Computed values

β-Si3N4 (P63/m), interstitial Ti, net spin 2 μB at charge +2 and 3 μB at charge +1 / HISS / mass-weighted displacement ΔQ between the charge states (+2/+1) 0.64 amu^½ Å / largest displacement of an atom between the charge states (+2/+1) 0.05 Å
zinc-blende InP, In monovacancy ($\mathrm{V_{In}}$), net spin moment: 1 μB for charge -2, 0 μB for charge -3 / r²SCAN / mass-weighted displacement ΔQ between the charge states (-2/-3) 3.90 amu^½ Å / largest displacement of an atom between the charge states (-2/-3) 0.32 Å
alpha-quartz SiO2 (P3221), Ir on Si's site, net spin 0 μB at charge +1 and 1 μB at charge 0, in a metastable form at charge 0 / HISS / mass-weighted displacement ΔQ between the charge states (+1/0) 4.33 amu^½ Å / largest displacement of an atom between the charge states (+1/0) 0.35 Å
diamond cubic Si (Fd-3m), interstitial B, net spin 1 μB at charge 0 and 0 μB at charge -1 / r²SCAN (remark: one charge is never the lowest (negative U)) / mass-weighted displacement ΔQ between the charge states (0/-1) 2.00 amu^½ Å / largest displacement of an atom between the charge states (0/-1) 0.24 Å
4H-SiC (P63mc), Pd on Si's site, on the hexagonal site of Si, net spin 2 μB at charge 0 and 3 μB at charge -1 / HISS / mass-weighted displacement ΔQ between the charge states (0/-1) 0.67 amu^½ Å / largest displacement of an atom between the charge states (0/-1) 0.09 Å
H interstitial near the amorphous HfO$_2$/amorphous InGa$_3$Zn$_2$O$_8$ interface, on the a-InGa$_3$Zn$_2$O$_8$ side, 4.9 Å from interface 1, bonds: 1 O at charge +1, 1 Ga and 1 Zn at charge -1 / HSE (remark: one site in one model; one charge is only metastable; a charge may be bound only by the small cell; its depth differs with its charge; this method missed its lab check; includes rebonding) / mass-weighted displacement ΔQ between the charge states (+1/0) 14.3 amu^½ Å
O-vacancy defect near the interface between Al$_2$O$_3$ and Ge(001), lower Ge(001)/a-Al$_2$O$_3$ interface (interface 2), 3.4 Å into the a-Al$_2$O$_3$, site bonded to 3 Al / HSE (remark: one site in one model; one charge is only metastable; a nearby site is lower; a lower state of another sort isn't counted; includes a wider rearrangement of the stack; not converged with the cell's size; this method missed its lab check; includes rebonding) / mass-weighted displacement ΔQ between the charge states (+1/0) 6.8 amu^½ Å
wurtzite AlN, Zn atom occupying an Al lattice site ($\mathrm{Zn_{Al}}$), net spin moment: 2 μB for charge +1, 1 μB for charge 0 / DD-r²SCAN / mass-weighted displacement ΔQ between the charge states (+1/0) 1.53 amu^½ Å / largest displacement of an atom between the charge states (+1/0) 0.15 Å
β-Ga$_2$O$_3$, As atom occupying an O lattice site ($\mathrm{As_{O}}$), oxygen site having 3 gallium neighbours, mean distance 1.91 Å, excess of spin-up over spin-down worth 0 μB at charge +1 and 1 μB at charge 0, charge +1 relaxed to a metastable form / HISS (remark: one charge is never the lowest (negative U)) / mass-weighted displacement ΔQ between the charge states (+1/0) 5.45 amu^½ Å / largest displacement of an atom between the charge states (+1/0) 0.78 Å
InGaZnO$_4$ (P2/m), Co atom occupying a Ga lattice site ($\mathrm{Co_{Ga}}$), no cation disorder, net spin moment per supercell 3 μB in charge state +1 and 4 μB in charge state 0 / HSE (remark: the spin is unsure) / mass-weighted displacement ΔQ between the charge states (+1/0) 1.85 amu^½ Å / largest displacement of an atom between the charge states (+1/0) 0.18 Å
monoclinic HfO$_2$, Ni atom occupying a Hf lattice site ($\mathrm{Ni_{Hf}}$), net spin moment: 2 μB for charge -2, 1 μB for charge -3 / HSE / mass-weighted displacement ΔQ between the charge states (-2/-3) 7.68 amu^½ Å / largest displacement of an atom between the charge states (-2/-3) 0.91 Å
an N vacancy near the interface of Si3N4 on the polar faces of GaN, 3.7 Å into the amorphous Si3N4 from interface 1, the Ga face, (0001), of GaN against Si3N4, at a site bonded to 3 Si / HSE (remark: one site in one model; the defect moves or rebonds away from this site; includes a wider rearrangement of the stack; this method missed its lab check; includes rebonding) / mass-weighted displacement ΔQ between the charge states (+1/-1) 14.5 amu^½ Å
wurtzite GaN (P6$_3$mc), Pt atom occupying a Ga lattice site ($\mathrm{Pt_{Ga}}$), net spin moment: 2 μB for charge +1, 3 μB for charge 0 / r²SCAN / mass-weighted displacement ΔQ between the charge states (+1/0) 1.95 amu^½ Å / largest displacement of an atom between the charge states (+1/0) 0.16 Å
bixbyite In$_2$O$_3$, vacancy–vacancy defect pair ($\mathrm{V_{O}}$–$\mathrm{V_{O}}$), total spin moment of 1 μB in the +3 charge state and 0 μB in the +2 charge state, with a metastable structure in the +3 charge state / r²SCAN (remark: one charge is never the lowest (negative U); the pair isn't bound at some charges) / mass-weighted displacement ΔQ between the charge states (+3/+2) 2.87 amu^½ Å / largest displacement of an atom between the charge states (+3/+2) 0.22 Å
an O vacancy near the interface of Hf0.5Zr0.5O2/SiO2 on Si(001), 1.7 Å into the amorphous SiO2 from interface 3, the second interface of SiO2 with Hf0.5Zr0.5O2, at a site bonded to 2 Si / HSE (remark: one site in one model; not converged with the cell's size; this method missed its lab check; includes rebonding) / mass-weighted displacement ΔQ between the charge states (+2/0) 12.3 amu^½ Å
baddeleyite (ZrO$_2$), Hg atom occupying a Zr lattice site ($\mathrm{Hg_{Zr}}$), net spin moment: 1 μB for charge -1, 0 μB for charge -2 / r²SCAN (remark: one charge is never the lowest (negative U)) / mass-weighted displacement ΔQ between the charge states (-1/-2) 2.48 amu^½ Å / largest displacement of an atom between the charge states (-1/-2) 0.13 Å
hafnon (HfSiO$_4$), Hf monovacancy ($\mathrm{V_{Hf}}$), net spin moment: 0 μB for charge -2, 1 μB for charge -3 / HISS (remark: one charge is never the lowest (negative U)) / mass-weighted displacement ΔQ between the charge states (-2/-3) 6.26 amu^½ Å / largest displacement of an atom between the charge states (-2/-3) 0.87 Å
interstitial H near the interface of Si$_{0.75}$Ge$_{0.25}$ strained to Si(001), Δz = 1.3 Å into Si from interface 1, 2 Si bonded in the +1 state, 1 Si in the -1 state / HSE (remark: one site in one model; this method missed its lab check; includes rebonding) / mass-weighted displacement ΔQ between the charge states (+1/-1) 5.0 amu^½ Å
zinc-blende SiGe (F-43m), Ni on Si's site, an ordered alloy, net spin 1 μB at charge -1 and 2 μB at charge -2 / HISS (remark: the spin is unsure) / mass-weighted displacement ΔQ between the charge states (-1/-2) 2.37 amu^½ Å / largest displacement of an atom between the charge states (-1/-2) 0.10 Å
O vacancy in the vicinity of the a-InGa$_3$Zn$_2$O$_8$/a-Al$_2$O$_3$ interface, 0.8 Å deep in the a-InGa$_3$Zn$_2$O$_8$ layer measured from interface 2, bonded to 1 Al and 2 Ga / HSE (remark: one site in one model; one charge is only metastable; the glass itself may hold the carrier; a lower structure may be missing; this method missed its lab check; includes rebonding) / mass-weighted displacement ΔQ between the charge states (+2/0) 15.3 amu^½ Å
terminal O with a dangling bond, attached to one Si, near the interface of SiO$_2$ on Si(001) in model 4, 7.4 Å into the a-SiO$_2$ from interface 1 / HSE (remark: one site in one model; this method missed its lab check) / mass-weighted displacement ΔQ between the charge states (0/-1) 2.4 amu^½ Å
diamond-cubic Ge (Fd-3m), substitutional O ($\mathrm{O_{Ge}}$), net spin moment: 0 μB for charge 0, 1 μB for charge -1 / HSE (remark: it has rearranged away from the named sites) / mass-weighted displacement ΔQ between the charge states (0/-1) 2.80 amu^½ Å / largest displacement of an atom between the charge states (0/-1) 0.13 Å
H interstitial near the amorphous Al$_2$O$_3$/amorphous InGaZn$_4$O$_7$ interface, d = 1.2 Å from interface 1 into a-InGaZn$_4$O$_7$, bonding: 1 O (q = +1), 1 In (q = -1) / HSE (remark: one site in one model; one charge is only metastable; the glass itself may hold the carrier; its depth differs with its charge; this method missed its lab check; includes rebonding) / mass-weighted displacement ΔQ between the charge states (+1/-1) 14.8 amu^½ Å
alpha-Al$_2$O$_3$, Sb atom occupying an Al lattice site ($\mathrm{Sb_{Al}}$), net spin moment: 0 μB for charge +2, 1 μB for charge +1 / DD-r²SCAN (remark: one charge is never the lowest (negative U)) / mass-weighted displacement ΔQ between the charge states (+2/+1) 2.32 amu^½ Å / largest displacement of an atom between the charge states (+2/+1) 0.20 Å
O-vacancy defect near the interface between Si$_4$O$_5$N$_2$ and Si(001), 3.4 Å deep in the a-Si$_4$O$_5$N$_2$ layer measured from interface 2, bonded to 2 Si / HSE (remark: one site in one model; a metastable level; this method missed its lab check; includes rebonding) / mass-weighted displacement ΔQ between the charge states (+2/+1) 5.6 amu^½ Å
H interstitial near the Si$_3$N$_4$–Si(001) interface, d = 4.3 Å from interface 2 into a-Si$_3$N$_4$, bonding: 1 N (q = +1), 1 Si (q = -1) / HSE (remark: one site in one model; this method missed its lab check; includes rebonding) / mass-weighted displacement ΔQ between the charge states (+1/-1) 7.3 amu^½ Å
an O vacancy near the interface of Si2N2O on Si(001), 1.8 Å into the amorphous Si2N2O from interface 2, at a site bonded to 2 Si / HSE (remark: one site in one model; a lower state of another sort isn't counted; this method missed its lab check; includes rebonding) / mass-weighted displacement ΔQ between the charge states (+1/0) 11.7 amu^½ Å